Simulation summary

Task: estimate the r2SCAN with semicore states result for an O atom (bonded to 2 Ga and 1 Zn at 1.83 to 2.09 Å) in low-density non-crystalline InGaZnO4 (mass density 5.53 g/cm³) (no defects, quench #3) (remark: such values missed their lab check; a learned potential made the glass).
Answer: ¹⁷O quadrupolar coupling constant C_Q 4.02 MHz